Calculated properties

Crystal	Case	Theory	Remark	Total EI cross section (70 eV) [Å²]	Total EI cross section (100 eV) [Å²]	Total EI cross section (200 eV) [Å²]	Total EI cross section (500 eV) [Å²]	Total EI cross section (1000 eV) [Å²]
gaseous RuBr2(CO)	name: dibromo(carbonyl)ruthenium	binary-encounter-Bethe (BEB) theory on G0W0 levels//ωB97X-D3(BJ)	not checked against measurements	17.0	16.3	12.8	7.53	4.56
gaseous SbH2(OtBu)	name: (tert-butoxo)dihydridoantimony	binary-encounter-Bethe (BEB) theory on G0W0 levels//ωB97X-D3(BJ)	not checked against measurements	18.8	18.2	14.2	8.21	4.95
gaseous pyridine	-	binary-encounter-Bethe (BEB) theory on G0W0 levels//ωB97X-D3(BJ)	not checked against measurements	13.2	12.9	10.3	6.07	3.68
gaseous GaMe2(NHMe)	name: dimethyl(methylamido)gallium	binary-encounter-Bethe (BEB) theory on G0W0 levels//ωB97X-D3(BJ)	not checked against measurements	15.6	15.2	12.2	7.39	4.58
gaseous PEt3	name: triethylphosphine	binary-encounter-Bethe (BEB) theory on G0W0 levels//ωB97X-D3(BJ)	not checked against measurements	22.5	21.5	16.6	9.54	5.73
gaseous Hf(OMe)4(PMe3)	name: tetramethoxo(trimethylphosphine)hafnium	binary-encounter-Bethe (BEB) theory on Hartree-Fock orbitals with an ωB97M-V threshold	not checked against measurements	32.9	32.6	26.5	15.8	9.67
gaseous SiH3(NMe2)	name: (dimethylamino)silane	binary-encounter-Bethe (BEB) theory on G0W0 levels//ωB97X-D3(BJ)	not checked against measurements	12.9	12.4	9.61	5.53	3.32
gaseous Se(SiMe3)2	name: bis(trimethylsilyl)selenium	binary-encounter-Bethe (BEB) theory on G0W0 levels//ωB97X-D3(BJ)	not checked against measurements	31.4	29.6	22.5	12.8	7.62